{"compound": "monoclinic SnHPO3", "space_group": "P21/c", "method": "r2SCAN+rVV10", "mass per unit volume [g/cc]": 3.90, "signed distance to the hull of all other phases (positive above) [meV atom⁻¹]": 9, "cohesive energy (E_coh) [eV atom⁻¹]": 4.65}
{"compound": "NbS3-I", "space_group": "P-1", "measured": "density 4.143 g/cm³ (distorted ZrSe3 type)", "method": "r2SCAN+rVV10", "mass per unit volume [g/cc]": 4.09, "signed distance to the hull of all other phases (positive above) [meV atom⁻¹]": 21, "cohesive energy (E_coh) [eV atom⁻¹]": 4.95}
{"compound": "rhombohedral ordered Mg0.8Zn0.2Se", "space_group": "R3m", "method": "r2SCAN+rVV10", "mass per unit volume [g/cc]": 3.66, "signed distance to the hull of all other phases (positive above) [meV atom⁻¹]": 30, "cohesive energy (E_coh) [eV atom⁻¹]": 3.56}
{"compound": "rhombohedral U4ScN5", "space_group": "R-3m", "method": "DFT (r2SCAN)", "mass per unit volume [g/cc]": 12.53, "signed distance to the hull of all other phases (positive above) [meV atom⁻¹]": 23, "cohesive energy (E_coh) [eV atom⁻¹]": 6.61, "total DOS at the Fermi energy [per eV per atom]": 0.51}
{"compound": "rhombohedral ordered Cd0.5Zn0.5Se", "space_group": "R3m", "method": "r2SCAN+rVV10", "mass per unit volume [g/cc]": 5.51, "signed distance to the hull of all other phases (positive above) [meV atom⁻¹]": 27, "cohesive energy (E_coh) [eV atom⁻¹]": 2.85}
{"compound": "rhombohedral TlAsSe3", "space_group": "R3m", "method": "r2SCAN+rVV10", "mass per unit volume [g/cc]": 6.94, "signed distance to the hull of all other phases (positive above) [meV atom⁻¹]": 109, "cohesive energy (E_coh) [eV atom⁻¹]": 2.82}
{"compound": "α-Nb2C", "space_group": "Pnma", "measured": "Nb2C (hexagonal): density 7.8 g/cm³ (298 K); Nb2C (hexagonal, P63/mmc): cohesive energy 8.1 eV per atom (atomization energy from thermochemical data at 298 K)", "method": "DFT (r2SCAN)", "mass per unit volume [g/cc]": 7.78, "signed distance to the hull of all other phases (positive above) [meV atom⁻¹]": -65, "cohesive energy (E_coh) [eV atom⁻¹]": 7.42, "total DOS at the Fermi energy [per eV per atom]": 0.20}
{"compound": "monoclinic MoZnSr2O6", "space_group": "P21/c", "method": "DFT (r2SCAN)", "mass per unit volume [g/cc]": 5.78, "signed distance to the hull of all other phases (positive above) [meV atom⁻¹]": 1, "cohesive energy (E_coh) [eV atom⁻¹]": 5.35}
{"compound": "monoclinic Al3Se2S2", "space_group": "C2/m", "method": "r2SCAN+rVV10", "mass per unit volume [g/cc]": 3.83, "signed distance to the hull of all other phases (positive above) [meV atom⁻¹]": 158, "cohesive energy (E_coh) [eV atom⁻¹]": 4.17, "total DOS at the Fermi energy [per eV per atom]": 0.19}
{"compound": "LiSmW2O8", "space_group": "P-1", "method": "DFT (r2SCAN)", "mass per unit volume [g/cc]": 7.11, "signed distance to the hull of all other phases (positive above) [meV atom⁻¹]": -6}
{"compound": "monoclinic Ag2Pd", "space_group": "C2/m", "method": "DFT (r2SCAN)", "mass per unit volume [g/cc]": 10.89, "signed distance to the hull of all other phases (positive above) [meV atom⁻¹]": 7, "cohesive energy (E_coh) [eV atom⁻¹]": 3.35, "total DOS at the Fermi energy [per eV per atom]": 0.29}
{"compound": "NiAs2O6", "space_group": "P-31m", "method": "DFT (r2SCAN)", "mass per unit volume [g/cc]": 5.79, "signed distance to the hull of all other phases (positive above) [meV atom⁻¹]": -47, "cohesive energy (E_coh) [eV atom⁻¹]": 4.36}
{"compound": "tetragonal Al2Cu4Ca", "space_group": "I4/mmm", "method": "DFT (r2SCAN)", "mass per unit volume [g/cc]": 5.56, "signed distance to the hull of all other phases (positive above) [meV atom⁻¹]": 30, "cohesive energy (E_coh) [eV atom⁻¹]": 3.80, "total DOS at the Fermi energy [per eV per atom]": 0.30}
{"compound": "orthorhombic Ir2Si", "space_group": "Pnma", "measured": "density 17.066 g/cm³ (X-ray)", "method": "DFT (LDA)", "mass per unit volume [g/cc]": 17.38, "signed distance to the hull of all other phases (positive above) [meV atom⁻¹]": 37, "total DOS at the Fermi energy [per eV per atom]": 0.48}
{"compound": "monoclinic SrTeO4", "space_group": "P21/c", "method": "r2SCAN+rVV10", "mass per unit volume [g/cc]": 5.14, "cohesive energy (E_coh) [eV atom⁻¹]": 4.66}
{"compound": "La3Cu2", "space_group": "R-3", "method": "DFT (r2SCAN)", "mass per unit volume [g/cc]": 6.60, "signed distance to the hull of all other phases (positive above) [meV atom⁻¹]": 50, "cohesive energy (E_coh) [eV atom⁻¹]": 4.00, "total DOS at the Fermi energy [per eV per atom]": 1.02}
{"compound": "Zr2CdIn3", "space_group": "Cmmm", "method": "DFT (r2SCAN)", "mass per unit volume [g/cc]": 8.10, "signed distance to the hull of all other phases (positive above) [meV atom⁻¹]": -9, "cohesive energy (E_coh) [eV atom⁻¹]": 3.66, "total DOS at the Fermi energy [per eV per atom]": 0.39}
{"compound": "Rb2Ti6O13", "space_group": "C2/m", "method": "DFT (r2SCAN)", "mass per unit volume [g/cc]": 4.05, "signed distance to the hull of all other phases (positive above) [meV atom⁻¹]": -15, "cohesive energy (E_coh) [eV atom⁻¹]": 6.35}
{"compound": "cubic V8YGd7F48", "space_group": "Fm-3m", "method": "r2SCAN+U", "mass per unit volume [g/cc]": 3.64, "signed distance to the hull of all other phases (positive above) [meV atom⁻¹]": 69}
{"compound": "AlSbSe3", "space_group": "Cmc21", "method": "r2SCAN+rVV10", "mass per unit volume [g/cc]": 4.65, "signed distance to the hull of all other phases (positive above) [meV atom⁻¹]": 32, "cohesive energy (E_coh) [eV atom⁻¹]": 3.54}
{"compound": "tetragonal Mn2ThGe2", "space_group": "I4/mmm", "method": "DFT (r2SCAN)", "mass per unit volume [g/cc]": 8.58, "signed distance to the hull of all other phases (positive above) [meV atom⁻¹]": -126, "cohesive energy (E_coh) [eV atom⁻¹]": 4.63, "total DOS at the Fermi energy [per eV per atom]": 0.26}
{"compound": "monoclinic Nb2Ti2C3", "space_group": "C2/m", "method": "DFT (r2SCAN)", "mass per unit volume [g/cc]": 6.25, "signed distance to the hull of all other phases (positive above) [meV atom⁻¹]": 11, "cohesive energy (E_coh) [eV atom⁻¹]": 7.24, "total DOS at the Fermi energy [per eV per atom]": 0.32}
{"compound": "monoclinic ScBiCa2O6", "space_group": "P21/c", "method": "DFT (r2SCAN)", "mass per unit volume [g/cc]": 5.56, "signed distance to the hull of all other phases (positive above) [meV atom⁻¹]": -24, "cohesive energy (E_coh) [eV atom⁻¹]": 5.42}
{"compound": "cubic LaBa2AsO6", "space_group": "Fm-3m", "method": "DFT (PBEsol)", "mass per unit volume [g/cc]": 6.63}
{"compound": "Mn3Fe8Si5", "space_group": "Pm-3m", "method": "DFT (r2SCAN)", "mass per unit volume [g/cc]": 7.35, "signed distance to the hull of all other phases (positive above) [meV atom⁻¹]": 86, "cohesive energy (E_coh) [eV atom⁻¹]": 4.61, "total DOS at the Fermi energy [per eV per atom]": 0.36}
{"compound": "cubic Au7Cr", "space_group": "Fm-3m", "method": "DFT (r2SCAN)", "mass per unit volume [g/cc]": 17.14, "signed distance to the hull of all other phases (positive above) [meV atom⁻¹]": 29, "cohesive energy (E_coh) [eV atom⁻¹]": 3.45, "total DOS at the Fermi energy [per eV per atom]": 0.25}
{"compound": "orthorhombic Be2Nb3B2", "space_group": "Immm", "method": "DFT (PBEsol)", "mass per unit volume [g/cc]": 6.80, "signed distance to the hull of all other phases (positive above) [meV atom⁻¹]": 10, "total DOS at the Fermi energy [per eV per atom]": 0.26}
{"compound": "Zr5Pb2C3", "space_group": "R-3m", "method": "DFT (r2SCAN)", "mass per unit volume [g/cc]": 8.59, "signed distance to the hull of all other phases (positive above) [meV atom⁻¹]": -1, "cohesive energy (E_coh) [eV atom⁻¹]": 6.55, "total DOS at the Fermi energy [per eV per atom]": 0.29}
{"compound": "monoclinic RhNiTe4", "space_group": "C2/m", "method": "DFT (r2SCAN)", "mass per unit volume [g/cc]": 7.67, "signed distance to the hull of all other phases (positive above) [meV atom⁻¹]": 9, "cohesive energy (E_coh) [eV atom⁻¹]": 3.54, "total DOS at the Fermi energy [per eV per atom]": 0.38}
{"compound": "orthorhombic Zn4La3Si4", "space_group": "Immm", "method": "r2SCAN+rVV10", "mass per unit volume [g/cc]": 5.88, "signed distance to the hull of all other phases (positive above) [meV atom⁻¹]": 5, "cohesive energy (E_coh) [eV atom⁻¹]": 4.17, "total DOS at the Fermi energy [per eV per atom]": 0.34}
{"compound": "La3Pt4Zn4", "space_group": "Immm", "method": "r2SCAN+rVV10", "mass per unit volume [g/cc]": 10.95, "signed distance to the hull of all other phases (positive above) [meV atom⁻¹]": -20, "cohesive energy (E_coh) [eV atom⁻¹]": 4.93, "total DOS at the Fermi energy [per eV per atom]": 0.49}
{"compound": "Y3GeSe2", "space_group": "Immm", "method": "r2SCAN+rVV10", "mass per unit volume [g/cc]": 5.65, "signed distance to the hull of all other phases (positive above) [meV atom⁻¹]": -8, "cohesive energy (E_coh) [eV atom⁻¹]": 5.59, "total DOS at the Fermi energy [per eV per atom]": 0.27}